First-principles data

Formula & Space group & Functional & Remark & Formation energy from the elements [eV per atom] & expt. \\
\hline
SbMnO3 & I4mm, no. 107 & rev-vdW-DF2 & - & -1.46 & - \\
Mn2CuSi2 & Pmma, no. 51 & GGA-PBE & - & -0.24 & - \\
TaPtAl2 & I4/mmm & GGA-PBEsol & doubtful: it includes the strain energy of another functional's geometry & -0.30 & - \\
calcite-type gallium borate & R-3c, no. 167 & optB88-vdW & doubtful: it includes the strain energy of another functional's geometry & -2.38 & - \\
SnPbZrTiO6 & Pmm2, no. 25 & GGA-PBEsol & - & -2.44 & - \\
WC-type VN & P-6m2 & GGA-PBE & - & -1.20 & VN (Fm-3m): formation enthalpy = -1.12 eV/atom (298 K) \\
Al4PAs2Sb & Cm & PET-OMat-S (machine-learned potential) & - & -0.40 & - \\
HgZnSe2 & P63mc & PBE+D3(BJ) & - & -0.39 & - \\
WSnTe4 & P3m1, no. 156 & SevenNet-0 (machine-learned potential) & doubtful: it includes the strain energy of another functional's geometry & -0.09 & - \\
rocksalt lead selenide & - & rev-vdW-DF2 & - & -0.57 & formation enthalpy = -0.5332 eV/atom (298 K) \\
InAlO3 & I4/mcm, no. 140 & GGA-PBE & - & -2.10 & - \\
RbMgHBr2 & Pmmm & DFT-LDA & - & -1.50 & - \\